First-principles data

Within HSE06, titanium incorporated on the bismuth sublattice (TiBi) in BiCa2AsO6 in Cmc21 (1-in-4 replacement) is found to have an energy of substitution of -3.83 eV. Within SevenNet-l3i5 (machine-learned potential), phosphorus incorporated on the sulfur sublattice (P_S) (site 4 of 4) in V2WTaS8 in P-6m2 (1-in-24 replacement) (remark: doubtful: it includes the strain energy of another functional's geometry) is found to have an energy of substitution of 0.79 eV. Within r2SCAN, magnesium incorporated on the zirconium sublattice (MgZr) in dizirconium silicide (Zr2Si) in I4/mcm (1-in-16 replacement) is found to have an energy of substitution of 1.83 eV. Si substituting for P (site 2 of 2) in Ga6P5As in P31m (1 in 15) was studied in r2SCAN+D3(BJ)-ATM (remark: doubtful), where its energy of substitution equals 1.95 eV. Within vdW-DF2, Bi substituting for Pd in L12 PdCu3 in Pm-3m (1 in 8) (remark: doubtful: it includes the strain energy of another functional's geometry) is found to have an energy of substitution of 1.95 eV. Zr substituting for Sr in tetragonal SrHfO3 in I4/mcm (1 in 8) was studied in r2SCAN+rVV10, where its energy of substitution equals 4.44 eV. Within r2SCAN, silver incorporated on the magnesium sublattice (AgMg) in NiSc2Mg in P4/mmm (1-in-8 replacement) is found to have an energy of substitution of -0.24 eV. Li substituting for Cu (site 2 of 2) in PtCu3 in I4/mmm (1 in 24) was studied in r2SCAN, where its energy of substitution equals -0.52 eV. Within HSE06, strontium incorporated on the potassium sublattice (SrK) in ordered K0.5Na0.5C in Pnma (1-in-8 replacement) (remark: doubtful: it includes the strain energy of another functional's geometry) is found to have an energy of substitution of 0.80 eV. Nickel incorporated on the lithium sublattice (NiLi) (site 1 of 2) in PbLi2GeCl6 in R3 (1-in-6 replacement) was studied in MACE-MPA-0 (machine-learned potential), where its energy of substitution equals 3.62 eV. Within SevenNet-0 (machine-learned potential), hafnium incorporated on the titanium sublattice (HfTi) in TaTi4N4 in I4/m (1-in-16 replacement) is found to have an energy of substitution of 0.29 eV. P substituting for Se in stannite Cu2ZnGeSe4 in I-42m (1 in 16) was studied in PBEsol, where its energy of substitution equals 0.63 eV. Bi substituting for Mg in MgIn2SnAs4 in I-42m (1 in 5) was studied in HSE06, where its energy of substitution equals 2.90 eV. Within OFR2, arsenic incorporated on the niobium sublattice (AsNb) in cubic NbBaO3 (1-in-7 replacement) (remark: doubtful: it includes the strain energy of another functional's geometry) is found to have an energy of substitution of 5.03 eV. Within PET-OMat-S (machine-learned potential), Ag substituting for Zn (site 1 of 3) in ZnSe in R3m (1 in 12) is found to have an energy of substitution of 1.62 eV. Within LDA, bismuth incorporated on the antimony sublattice (BiSb) in AgKCsSb in P21/m (1-in-8 replacement) (remark: doubtful: it includes the strain energy of another functional's geometry) is found to have an energy of substitution of 0.30 eV.